{"formula": "vacancy-ordered double perovskite potassium hexachlorotitanate", "sg": "Fm-3m, cubic", "xc": "HSE06", "calculated energy gap [eV]": 3.4}
{"formula": "chalcopyrite silver gallium selenide", "xc": "r2SCAN", "calculated energy gap [eV]": 0.8, "expt.": "band gap 1.83 eV (direct)"}